Q: What does DFT-r2SCAN give for palladium diantimonide(211) [Pa-3, #205]?
A: The surface energy is 0.8 J/m^2.

Q: What does Eliashberg theory (on r²SCAN's linear response, with PBEsol's spin-orbit correction) give for BiTeSe4 [P2/m, #10]?
A: The r2SCAN superconducting coherence length in the clean limit, including any spin-orbit correction is 121 nm, the product λ⟨ω²⟩ of EPC constant and mean square phonon frequency in r2SCAN, with any SOC correction is 72 meV² and the logarithmic average phonon frequency ω_log in r2SCAN, including any spin-orbit correction is 6.7 meV.